{"compound": "Si-terminated (112) slab of tetragonal MoSi2 with Cl substituted at one Si site 0.5 Å below the surface", "system": "Cl relaxes off the site", "method": "r²SCAN+rVV10 on rescaled rev-vdW-DF2 geometries", "remark": "the same calculation in rev-vdW-DF2 missed its lab check on pure metals", "substitution energy (Cl taken from gaseous HCl minus ½ H2, Si returned to solid Si) [eV]": -0.37, "segregation energy (from the like site 4.4 Å deep, negative if this site is favored) [eV]": -4.40}
{"compound": "Sn in place of one Ti atom 4.7 Å below the Si-terminated C54-TiSi2(111) surface", "system": "axes a < b < c", "method": "r²SCAN+rVV10 on rescaled rev-vdW-DF2 geometries", "remark": "the same calculation in rev-vdW-DF2 missed its lab check on pure metals; the clean surface is partly reconstructed", "substitution energy (Sn taken from solid α-Sn, Ti returned to solid Ti) [eV]": 4.92}
{"compound": "Ag in place of one Al atom 5.5 Å below the Al-terminated γ-TiAl(110) surface", "system": "indices of the four-atom cell", "method": "RPBE on rescaled rev-vdW-DF2 geometries", "remark": "the same calculation in rev-vdW-DF2 missed its lab check on pure metals", "substitution energy (Ag taken from solid Ag, Al returned to solid Al) [eV]": 0.96}
{"compound": "Zn in place of one Rh atom 2.2 Å below the Rh(111) surface", "method": "RPBE on rescaled rev-vdW-DF2 geometries", "remark": "the same calculation in rev-vdW-DF2 missed its lab check on pure metals", "substitution energy (Zn taken from solid Zn, Rh returned to solid Rh) [eV]": -0.57, "segregation energy (from the like site 4.3 Å deep, negative if this site is favored) [eV]": -0.29}